Computed values

AuAg3 in P63/mmc / WC / N(E) within ~0.2 eV of EF 0.291 states/eV per atom
(11-20)-oriented TiMoN2 surface in P-6m2, film thickness 5.7 Å / r2SCAN+rVV10 / N(E) within ~0.2 eV of EF 0.715 states/eV per atom
TiOCl in Pmmn / LDA / N(E) within ~0.2 eV of EF 0.527 states/eV per atom
(0001)-oriented Pd2In3 surface in P-3m1, film thickness 5.6 Å / PBE / N(E) within ~0.2 eV of EF 0.513 states/eV per atom
WC-type NbN / PBE / N(E) within ~0.2 eV of EF 0.113 states/eV per atom
PtNiSi in F-43m / PBE / N(E) within ~0.2 eV of EF 0.547 states/eV per atom / mean Fermi velocity ⟨vF⟩ 5.405 10⁵ m/s
(0 0 1)-oriented rocksalt InP surface, film thickness 8.3 Å / LDA / N(E) within ~0.2 eV of EF 0.614 states/eV per atom
TiW in Cmmm, (010) surface, 11.4 Å film / PBE / N(E) within ~0.2 eV of EF 1.454 states/eV per atom
B2 ScRu in Pm-3m, (110) surface, 6.8 Å film / PBEsol / N(E) within ~0.2 eV of EF 1.248 states/eV per atom
YTiGe in P4/nmm, (100) surface, 8.0 Å film / PBEsol / N(E) within ~0.2 eV of EF 1.311 states/eV per atom
Zr2CN in R-3m / PBE / N(E) within ~0.2 eV of EF 0.246 states/eV per atom / mean Fermi velocity ⟨vF⟩ 8.299 10⁵ m/s
(10-11)-oriented Ni6MoSi6 surface in P6/mmm, film thickness 11.0 Å / PBE / N(E) within ~0.2 eV of EF 0.629 states/eV per atom
(0001)-oriented Cu3Sn surface in P63/mmc, film thickness 8.6 Å / PBE+D3 / N(E) within ~0.2 eV of EF 0.279 states/eV per atom
CuInAl, (110) film, about 9 Å thick, with Mg for the outermost In / PW91 (remark: doubtful) / N(E) within ~0.2 eV of EF 0.360 states/eV per atom
Bi, film, in (0001) orientation,, ~8 Å thick, outermost Bi replaced by Sn / PBE / N(E) within ~0.2 eV of EF 0.838 states/eV per atom
(0 0 1)-oriented TaW2Si6 surface in Fmmm, film thickness 20.7 Å / PBE / N(E) within ~0.2 eV of EF 0.379 states/eV per atom
(1 1 0)-oriented LiFe2ZnAs2 surface in Pmma, film thickness 7.7 Å / PBE (remark: doubtful) / N(E) within ~0.2 eV of EF 0.767 states/eV per atom
HfTiSe4 in C2/m, 2D sheet, 3-layer / LDA / N(E) within ~0.2 eV of EF 0.205 states/eV per atom
(11-20)-oriented NiFe surface in P-6m2, film thickness 6.2 Å / optB88-vdW (remark: doubtful) / N(E) within ~0.2 eV of EF 1.052 states/eV per atom / spin polarization ratio near the Fermi energy -68.35 %
WP2 in C2/m, (100) surface, 7.4 Å film / PBEsol / N(E) within ~0.2 eV of EF 0.476 states/eV per atom
TaWMoP3 in P3m1, (11-20) surface, 6.5 Å film / PBEsol / N(E) within ~0.2 eV of EF 0.878 states/eV per atom
(0 1 0)-oriented TiTaSi4 surface in Amm2, film thickness 3.5 Å / r2SCAN+SOC / N(E) within ~0.2 eV of EF 0.859 states/eV per atom
(0 1 0)-oriented Y2AlSnSi2 surface in C2/m, film thickness 8.3 Å / revPBE / N(E) within ~0.2 eV of EF 0.443 states/eV per atom
(1 1 0)-oriented fcc Pd surface, film thickness 8.4 Å / PBE / N(E) within ~0.2 eV of EF 2.437 states/eV per atom